Simulation summary

With r2SCAN+rVV10//rev-vdW-DF2, we obtain for the reaction Hf(cyclo[CCHCHCHCH])Cp(NH)Cl* → Hf(cyclo[CCHCHCHCH])CpCl* + NH* on Hf/N-terminated HfN(100) (remark: this method puts whole depositions too far uphill) a reaction energy for separately adsorbed reactants and products of 1.03 eV.
With r2SCAN+rVV10//rev-vdW-DF2, we obtain for the reaction NH3* → NH2* + H* on Rh(111) precovered with 11.9 F per nm² (1.01 nm² cell) (remark: not checked against measurements; the layer rearranges into a higher form than its reference, and a lower one may exist; the slab's lower magnetic state isn't used) a reaction energy for separately adsorbed reactants and products of 2.02 eV.
With r2SCAN+rVV10//rev-vdW-DF2, we obtain for the reaction HI* → H* + I* on Ir(111) precovered with 2.5 Me-amd per nm² (1.61 nm² cell, Me-amd: N,N'-dimethylacetamidinate) (remark: not checked against measurements) a reaction energy for separately adsorbed reactants and products of -2.02 eV.
With optB88-vdW//rev-vdW-DF2, we obtain for the surface step Al(acac)(CH3)2* → Al(acac)(CH3)* + CH3* over Pt(111) (acac: acetylacetonate) (remark: this method puts whole depositions too far uphill; a bond is so stretched that an adsorbate may be little more than its pieces) a reaction energy for separately adsorbed reactants and products of -1.19 eV.
With rev-vdW-DF2, we obtain for the reaction H2* + O* → OH* + H* on Al/Ru-terminated RuAl(110) (remark: not checked against measurements) a reaction energy for separately adsorbed reactants and products of 0.10 eV.
With ωB97M-V//r2SCAN+rVV10, we obtain for the reaction O-SnBr3* + H2O → O-SnBr2(OH)* + HBr (co-reactant's ligand exchange; following O-H* + SnBr4 → O-SnBr3* + HBr; the grafted Sn is bonded to one O and one OH of the surface) on hydroxylated wurtzite ZnO(0001) with 5.6 bridging OH/nm² (1.08 nm² cell) (remark: not checked against measurements; other bonds change too; the polar slab has an unscreened field; the reference surface relaxed to a lower form) an energy of reaction between isolated reactants and isolated products of 0.60 eV.
Calculations on the reaction HCOOH* → COOH* + H* on Ru(10-15) precovered with 1.2 dmpd per nm² (1.69 nm² cell, dmpd: 2,4-dimethylpentadienyl) with rev-vdW-DF2 (remark: not checked against measurements) yield a reaction energy for separately adsorbed reactants and products of -0.55 eV.
Calculations on the reaction Ni(dmap)* → Ni* + dmap* on Al-terminated Ni2Al3(10-11) (dmap: 1-dimethylamino-2-propoxide) with r2SCAN+rVV10//rev-vdW-DF2 (remark: this method puts whole depositions too far uphill) yield a reaction energy for separately adsorbed reactants and products of 0.34 eV.
Calculations on the etch step (*Ge)SiCl3 + *Si-Cl → *Ge-*Si + SiCl4(g), where the two that stay were already bonded before the step (SiCl4 leaving, with a neighbour's Cl; once the site has reacted with 2 Cl2; Ge in place of two of the site's Si neighbours) on Cl-terminated Si(100)-(2×1), one Cl per dimer atom (1.18 nm² cell) with rev-vdW-DF2//r2SCAN+rVV10 (remark: r2SCAN+rVV10 missed its lab check on desorption; includes the strain of a crowded layer) yield an overall reaction energy to the desorbed products of -0.87 eV.
Calculations on the reaction Si-O + H2S → Si-SH + H-O of one molecule with one Si-O bond in amorphous phase of La2Si2O7 (at one 1.65 Å bond picked for a low transition state, with the attacked Si bonded to 4 O, and the leaving O to 1 Si and 2 La at angles of 96° and 108° to the bond) with r2SCAN on r2SCAN+rVV10 geometries (remark: the same calculation in r2SCAN+rVV10 missed its lab check on reaction energies; a learned potential made the glass; other bonds change too; the search is unsure in glasses with a metal; the molecule falls apart with no barrier; the attacked bond doesn't fully break) yield a product-state energy with the free molecule plus empty glass as the zero of energy (negative = more stable) of 1.27 eV.
Calculations on the ligand transfer F* + Ga(CH3)3 → CH3* + GaF(CH3)2, which hands CH3 to a top Li atom (originally bonded to 5 F) on (100) LiF surface (1.18 nm² cell) with r2SCAN+rVV10 (remark: not checked against measurements; the ligand ends on another atom) yield an E_rxn, isolated reactants to isolated products of 2.24 eV.
Calculations on Si2H6(ad) + F(ad) → SiH3SiH2(ad) + HF(ad) on Si-terminated ZrSi2(021), axes chosen so that c < a < b with r2SCAN+rVV10//rev-vdW-DF2 (remark: not checked against measurements; a pose with a barely broken bond is lower) yield a reaction energy for separately adsorbed reactants and products of 0.22 eV.